{"formula": "titanium disilicide", "sg": "Fddd, #70", "case": "substitutional vanadium on the silicon site, with a the shortest axis and c the longest", "xc": "r2SCAN meta-GGA", "remark": "not checked against measurements", "relative formation energy of V (most stable site = 0) under extreme Ti-rich conditions, at which a native defect forms at no energy cost [eV]": 0.07, "relative formation energy of V (most stable site = 0) under extreme Si-rich conditions, at which a native defect forms at no energy cost [eV]": 5.56, "relative formation energy of V (most stable site = 0) at chemical potentials midway between the two limits [eV]": 2.82}